Calculated properties

Compound & Space group & Case & Method & Result \\
\hline
CoOsF$_6$ & No. 148 & - & HSE & largest atomic spin magnetic moment 2.775 Bohr magnetons \\
SrRh$_2$Zn & - & (11-20)-oriented film, ~11 Å thick, indexed on the ordered crystal's axes, outermost Rh replaced by Ir & LDA & work function Φ 3.3 eV \\